- (110) surface of tungsten, initially bare, with 3.5 fluorine atoms added per square nanometer, recoil ejection of WF from the surface, kick along the outward normal to the group WF as a whole with ligands that it shared with its neighbours, which has 10 W-W and 1 F-W bonds to the surface and whose W lies 1.57 Å below the highest atom, 0.85 nm² cell at 0 K: r2SCAN molecular dynamics (remark: this method missed its lab check on differences between elements' cohesive energies; the threshold for a recoil of one of its atoms alone could be quite different) critical recoil energy 11.4 eV, recoil threshold in units of the frozen-atom removal energy 1.08
- rearranged form of amorphous SiO2 with OH, then modified (added HF: 0.7 per nm²), recoil ejection of SiF(OH) from the surface, kick along the outward normal to the group SiF(OH) as a whole, which has 2 Si-O bonds to the surface and whose Si lies 2.58 Å below the highest atom, 1.45 nm² cell at 0 K: r2SCAN molecular dynamics (remark: not checked against measurements; may be off, as the trajectory didn't conserve energy well; a learned potential made the glass; the threshold for a recoil of one of its atoms alone could be quite different) E_th (Si ejected as SiFO(OH)) 15.1 eV